Calculated properties

When interstitial Mo in HfN (Fm-3m) is calculated with optB86b-vdW on r2SCAN geometries (remark: not checked against measurements), the solution energy (against bulk Mo) is 10.45 eV.